{"compound": "rock-salt TiN", "system": "He in an interstitial position, in the lowest-energy configuration along its migration path", "method": "PBEsol", "remark": "not checked against measurements", "defect relaxation volume [Å^3]": 5.6}
{"compound": "Ni2Si as a non-crystalline solid", "system": "generated by melt quenching", "method": "r2SCAN on PBEsol geometries", "remark": "a learned potential made the glass", "electronic DOS N(ε_F) per atom [states/(eV atom)]": 0.48, "energy above the Pnma crystal [eV/atom]": 0.140}
{"compound": "amorphous Si3N4 with 4.3 NH2 and 4.3 NH per nm²", "system": "C atom (in C2H4; bonded to 2 H and C, and to N of the surface) of reacted C2H4 (inserted into a surface Si-N bond), coverage 0.86 per nm²", "method": "r2SCAN ΔSCF on r2SCAN+rVV10 geometries", "remark": "not checked against measurements; one small patch, and a learned potential made the glass; the surface is metastable, as it has a lower form; other products may be lower", "C 1s core-level shift with respect to C bound to 2 H and another C in gaseous C2H4 [eV]": -1.79, "C 1s chemical shift in the initial-state approximation, referenced to carbon bonded to 2 H and one C in the free C2H4 molecule [eV]": -0.03, "relaxation contribution to the C 1s chemical shift, referenced to carbon bonded to 2 H and one C in the free C2H4 molecule [eV]": -1.76}
{"compound": "bare TiN(100) versus amorphous Si3N4 with 4.3 NH2 and 4.3 NH per nm²", "system": "initial uptake of tricarbonyl(trimethylenemethane)ruthenium after the inhibitor benzotriazole (100 Pa; a full layer wherever it stays), precursor at 10 Pa", "method": "transition-state theory on optB88-vdW//r2SCAN+rVV10 (no better than guessing on published processes)", "remark": "r2SCAN+rVV10 missed its lab check on sticking probabilities; first steps on ideal surfaces, not a film's selectivity; one patch of a glass that a learned potential made; the limits are for a further step that takes 1 s or no time; the slab has a lower form; this approach missed its lab check on selectivity; uptake on Si3N4 may be too low; uptake on TiN(100) is rough", "lower limit of log10(uptake rate on TiN(100) / uptake rate on Si3N4) at 150 °C": -44.3, "lower limit of log10(uptake rate on TiN(100) / uptake rate on Si3N4) at 250 °C": -36.2, "lower limit of log10(uptake rate on TiN(100) / uptake rate on Si3N4) at 350 °C": -30.7, "upper limit of log10 of the uptake rate on TiN(100) over that on Si3N4 at 150 °C": -38.5, "upper limit of log10 of the uptake rate on TiN(100) over that on Si3N4 at 250 °C": -29.4, "upper limit of log10 of the uptake rate on TiN(100) over that on Si3N4 at 350 °C": -25.0}
{"compound": "M-phase (P21/c) HfO2 (-111) film with 6 layers of metal ions and vacuum on both sides", "system": "bare, doped with 1 Ta for Hf and 1 N for O per 44 Å² cell, dopants in the second cation layer", "method": "r2SCAN+rVV10", "remark": "this method missed its lab check", "segregation energy from the film's middle (negative if favorable) [eV per Ta]": -0.215}
{"compound": "sapphire (Al2O3)", "system": "Ir dopant on an Al site, μ_tot(q = +3) = 3 μB, μ_tot(q = +2) = 2 μB", "method": "DD-r2SCAN", "remark": "such values missed their lab check", "relaxation energy in charge state +3, from the equilibrium geometry of charge state +2 [eV]": 1.04, "S_HR in charge state +3, from the geometry of charge state +2": 13, "effective mode energy in charge state +3, one-dimensional +3/+2 configuration coordinate [meV]": 69, "relaxation energy in charge state +2, from the equilibrium geometry of charge state +3 [eV]": 1.07, "S_HR in charge state +2, from the geometry of charge state +3": 13, "effective mode energy in charge state +2, one-dimensional +3/+2 configuration coordinate [meV]": 70}
{"compound": "sandwich of non-crystalline Al2O3 between tungsten (110) slabs enriched in oxygen by 6.2 atoms per nm²", "system": "W atom (bonded to 2 O at 2.03 to 2.17 Å and 8 W at 2.62 to 3.20 Å; 4.6 Å from the defect's centre; in the electrode's outer plane) at Cl on O's site (1.8 Å into the amorphous Al2O3 from the electrode's outer plane) in a stack", "method": "PBEsol ΔSCF on r2SCAN geometries", "remark": "atoms' shifts narrowly missed their lab check; one small model of the interface; the stack has a lower, rebuilt form; includes a wider rearrangement of the stack; atoms move off their sites", "W 4f core-level shift relative to the same atom in the defect-free structure [eV]": -0.53, "initial-state W 4f binding energy shift relative to the same atom in the defect-free structure [eV]": -0.55, "final-state contribution to the W 4f core-level shift relative to the same atom without the defect [eV]": 0.02}
{"compound": "zinc-blende GaAs", "space_group": "F-43m", "system": "Cl dopant on an As site, charge +1, spin 1/2, about C3v symmetry, nucleus: Cl with 3 Ga at 2.58 to 2.60 Å, part of the defect, 3.04 Å from the atom with the most spin", "method": "HSE06", "remark": "this charge is never the stable one; the isotropic part lacks core polarization; in a test radical the isotropic part was over 25% off the all-electron value", "³⁵Cl isotropic hyperfine coupling constant [MHz]": 132, "anisotropic ³⁵Cl hyperfine parameter b (A∥ = a + 2b) [MHz]": 6.77}
{"compound": "Mg2Cu intermetallic", "space_group": "Fddd", "system": "(100) top surface, in-plane current perpendicular to [010], single crystal, fully diffuse surfaces, axes chosen so that a < b < c", "method": "r2SCAN + a Boltzmann size-effect model", "remark": "not checked against measurements; its bulk resistivity comes from a calculation that missed its lab check", "ρ_film (5 nm, 295 K) [uOhm cm]": 22.1, "ρ_film (10 nm, 295 K) [uOhm cm]": 15.5, "ρ_film (20 nm, 295 K) [uOhm cm]": 11.6}
{"compound": "O-site F dopant in amorphous InGaZnO (In/Ga/Zn = 1/1/2)", "system": "at an O position whose bonds measured 1.88 and 1.88 Å to Zn and 2.08 Å to In before the defect was introduced", "method": "r2SCAN", "remark": "a learned potential made the glass; not checked against measurements; one site in one model; may include the glass's own relaxation; in a larger cell the conduction band may take its electrons; includes a lasting rearrangement of the glass", "charge-state transition level (+1/-1) under the CBM [eV]": -0.97}
{"compound": "single Pb adatom on a free-standing pristine 1T-SnS2 monolayer", "method": "rev-vdW-DF2 on r2SCAN+rVV10 geometries", "remark": "the same calculation in r2SCAN+rVV10 missed its lab check; may not be converged", "binding energy at the most stable site, relative to the free atom (positive = bound) [eV]": 2.65}
{"compound": "aqueous cleavage of the Si-O bond of SiF2-O in the ring SiF2O(SiH2O)2 (a cluster model of strained SiO2) by acid hydrolysis with H3O⁺", "system": "microsolvated by 3 extra waters, 1 mol/L etchant, associative route, not the most favorable path found", "method": "PBE0-D3(BJ)/SMD//B3LYP-D4", "remark": "this method missed its lab check; probably too high, as the hydronium must stay beside the bond", "activation free energy at 25 °C (largest rise from the reactants or any earlier minimum) [kJ mol⁻¹]": 82.3}